Calculated properties

compound & case & theory & remark & adsorbate-induced VL shift vs. the surface before adsorption [eV] \\
\hline
α-cristobalite SiO2(101) with 4.9 single silanols per nm² & adsorbed product of the step O-H* + Ta(NMe2)5 → O-Ta(NMe2)4* + HNMe2, coverage 0.61 per nm² & r²SCAN on r²SCAN+rVV10 geometries & the product may have lower forms & -0.78 \\